At the DFT (PBEsol) level, a neutral vacant N site (Va_N) (site 4 of 5) in Al₃Ga₃N₅P (space group Cm, no. 8) (simulation box of 36 atoms) shows a near-Fermi-level density of states (DOS, window half-width ≈ 0.4 eV) of 0.099 states/eV per atom. According to AM05, Al₃Cu₂Ba (space group P6/mmm, no. 191) has a near-Fermi-level density of states (DOS, window half-width ≈ 0.4 eV) of 0.370 states/eV per atom. At the r²SCAN+SOC level, a Ti dopant on a Ta site (Ti_Ta) in SnTa₂ (space group I4/mmm, no. 139) (1 out of 18) shows a near-Fermi-level density of states (DOS, window half-width ≈ 0.4 eV) of 0.446 states/eV per atom. According to DFT (r2SCAN), Nb₃Te (space group Pm3̄n, no. 223) has a near-Fermi-level density of states (DOS, window half-width ≈ 0.4 eV) of 0.496 states/eV per atom. At the MS-PBEl level, neutral Zr on the Ag site (Zr_Ag) in AgIrZrSc (space group F4̄3m, no. 216) (simulation box of 32 atoms) shows a near-Fermi-level density of states (DOS, window half-width ≈ 0.4 eV) of 0.758 states/eV per atom. According to hybrid DFT (HSE06), a neutral vacant Rh site (Va_Rh) (11-fold site) in Rh₆CaGe₃Sb (space group P6̄m2, no. 187) (simulation box of 33 atoms) has a near-Fermi-level density of states (DOS, window half-width ≈ 0.4 eV) of 0.285 states/eV per atom. At the DFT (PBEsol) level, Ta2TiO6 (space group P42/mnm) shows a near-Fermi-level density of states (DOS, window half-width ≈ 0.4 eV) of 0.526 states/eV per atom, a spin polarisation near the Fermi level of 10.48 % and a largest local magnetic moment (spin contribution) of 0.316 Bohr magnetons. At the DFT (r2SCAN) level, a Mg dopant on a Bi site (Mg_Bi) (4-fold site) in Bi₂PdLa (space group C2/m, no. 12) (1 out of 16) shows a near-Fermi-level density of states (DOS, window half-width ≈ 0.4 eV) of 0.515 states/eV per atom. At the r²SCAN+SOC level, Zn₃Pd₅Sr₄ (space group P6̄m2, no. 187) shows a near-Fermi-level density of states (DOS, window half-width ≈ 0.4 eV) of 0.366 states/eV per atom. At the PBEsol+SOC level, Ru₂Cr (space group Pnma, no. 62) shows a near-Fermi-level density of states (DOS, window half-width ≈ 0.4 eV) of 0.865 states/eV per atom. According to r²SCAN+SOC, Hf substituting for Ti in TiV3 (space group Fm-3m) (1 in 8) has a near-Fermi-level density of states (DOS, window half-width ≈ 0.4 eV) of 1.697 states/eV per atom. According to hybrid DFT (HSE06), a neutral vacant Ba site (Va_Ba) (site 2 of 2) in TaSc₂Ba₃O₉ (space group P3̄m1, no. 164) (simulation box of 30 atoms) has a near-Fermi-level density of states (DOS, window half-width ≈ 0.4 eV) of 0.525 states/eV per atom. At the DFT (r2SCAN) level, a Lu dopant on a Mn site (Lu_Mn) in Co₂MnGe (space group Fm3̄m, no. 225) (1 out of 8) shows a near-Fermi-level density of states (DOS, window half-width ≈ 0.4 eV) of 0.385 states/eV per atom, a spin polarisation near the Fermi level of 51.94 %, a net spin magnetic moment per cell of 36.2 Bohr magnetons and a largest local magnetic moment (spin contribution) of 3.358 Bohr magnetons. At the r²SCAN+SOC level, Ga₂AlCuIr₄ (space group Amm2, no. 38) shows a near-Fermi-level density of states (DOS, window half-width ≈ 0.4 eV) of 0.376 states/eV per atom. According to hybrid DFT (HSE06), a Ge dopant on a Ga site (Ge_Ga) (12-fold site) in Ga₃Y (space group R3̄m, no. 166) (1 out of 36) has a near-Fermi-level density of states (DOS, window half-width ≈ 0.4 eV) of 0.259 states/eV per atom. According to DFT (r2SCAN), a neutral O vacancy (site 1 of 4) in PdCuP2O7 (space group C2) (33-atom cell) (remark: not the ground state) has a near-Fermi-level density of states (DOS, window half-width ≈ 0.4 eV) of 0.135 states/eV per atom, a spin polarisation near the Fermi level of -13.00 %, a net spin magnetic moment per cell of 2.999 Bohr magnetons and a largest local magnetic moment (spin contribution) of 0.724 Bohr magnetons.